First-principles data

## lanthanum aluminate (110) (Pm-3m) (distorted by relaxation)/iridium (110) (Fm-3m) stack
r²SCAN+rVV10 results
remark: this method missed its lab check
zero-frequency relative permittivity of the film's bulk crystal in the out-of-plane direction: 29.5
surface-normal component of the film material's bulk electronic dielectric tensor: 4.48

## zinc gallate (110) (Fd-3m)/nickel monoaluminide (110) (Pm-3m) stack
r²SCAN+rVV10 results
remark: this method missed its lab check
zero-frequency relative permittivity of the film's bulk crystal in the out-of-plane direction: 10.5
surface-normal component of the film material's bulk electronic dielectric tensor: 3.87

## yttrium fluoride (010) (Pnma)/ruthenium dioxide (100) (P4<sub>2</sub>/mnm) stack
r²SCAN+rVV10 results
remark: this method missed its lab check
zero-frequency relative permittivity of the film's bulk crystal in the out-of-plane direction: 8.93
surface-normal component of the film material's bulk electronic dielectric tensor: 2.59

## alumina (0001) (R-3c)/nickel (111) (Fm-3m) stack
r²SCAN+rVV10 results
remark: this method missed its lab check
zero-frequency relative permittivity of the film's bulk crystal in the out-of-plane direction: 11.2
surface-normal component of the film material's bulk electronic dielectric tensor: 3.08

## yttrium orthoaluminate (100) (Pnma)/ruthenium aluminide (110) (Pm-3m) stack
r²SCAN+rVV10 results
remark: this method missed its lab check
zero-frequency relative permittivity of the film's bulk crystal in the out-of-plane direction: 16.0
surface-normal component of the film material's bulk electronic dielectric tensor: 3.89

## boron nitride (0001) (P6<sub>3</sub>/mmc)/ruthenium aluminide (111) (Pm-3m) stack
r²SCAN+rVV10 results
remark: this method missed its lab check
zero-frequency relative permittivity of the film's bulk crystal in the out-of-plane direction: 3.34
surface-normal component of the film material's bulk electronic dielectric tensor: 2.77

## lanthanum aluminate (110) (Pm-3m) (distorted by relaxation)/ruthenium aluminide (110) (Pm-3m) stack
r²SCAN+rVV10 results
remark: this method missed its lab check
zero-frequency relative permittivity of the film's bulk crystal in the out-of-plane direction: 29.5
surface-normal component of the film material's bulk electronic dielectric tensor: 4.48

## R-3c LaAlO3(11-20), distorted by relaxation, on Fm-3m TiN(100)
r²SCAN+rVV10 results
remark: this method missed its lab check
zero-frequency relative permittivity of the film's bulk crystal in the out-of-plane direction: 24.9
surface-normal component of the film material's bulk electronic dielectric tensor: 4.45

## magnesium fluoride (100) (P4<sub>2</sub>/mnm)/copper (110) (Fm-3m) stack
r²SCAN+rVV10 results
remark: this method missed its lab check
zero-frequency relative permittivity of the film's bulk crystal in the out-of-plane direction: 5.29
surface-normal component of the film material's bulk electronic dielectric tensor: 1.96

## hafnium oxide (110) (Pca2<sub>1</sub>)/nickel monoaluminide (110) (Pm-3m) stack
r²SCAN+rVV10 results
remark: this method missed its lab check
zero-frequency relative permittivity of the film's bulk crystal in the out-of-plane direction: 20.6
surface-normal component of the film material's bulk electronic dielectric tensor: 4.78

## lanthanum oxide (0001) (P-3m1)/palladium (100) (Fm-3m) stack
r²SCAN+rVV10 results
remark: this method missed its lab check
zero-frequency relative permittivity of the film's bulk crystal in the out-of-plane direction: 24.9
surface-normal component of the film material's bulk electronic dielectric tensor: 4.42

## C2/m Al2O3(100) on Fm-3m Cu(100)
r²SCAN+rVV10 results
remark: this method missed its lab check
zero-frequency relative permittivity of the film's bulk crystal in the out-of-plane direction: 8.03
surface-normal component of the film material's bulk electronic dielectric tensor: 3.01

## lutetium oxide (110) (Ia-3)/tantalum (110) (Im-3m) stack
r²SCAN+rVV10 results
remark: this method missed its lab check
zero-frequency relative permittivity of the film's bulk crystal in the out-of-plane direction: 11.8
surface-normal component of the film material's bulk electronic dielectric tensor: 3.94

## strontium hafnate (010) (Pnma)/tungsten mononitride (10-12) (P-6m2) stack
r²SCAN+rVV10 results
remark: this method missed its lab check
zero-frequency relative permittivity of the film's bulk crystal in the out-of-plane direction: 29.0
surface-normal component of the film material's bulk electronic dielectric tensor: 4.09

## P4/nmm LaOF(001) on Fm-3m Pd(100)
r²SCAN+rVV10 results
remark: this method missed its lab check
zero-frequency relative permittivity of the film's bulk crystal in the out-of-plane direction: 10.7
surface-normal component of the film material's bulk electronic dielectric tensor: 3.15

## barium fluoride (111) (Fm-3m)/ML molybdenum diselenide stack
r²SCAN+rVV10 results
remark: this method missed its lab check
zero-frequency relative permittivity of the film's bulk crystal in the out-of-plane direction: 7.33
surface-normal component of the film material's bulk electronic dielectric tensor: 2.30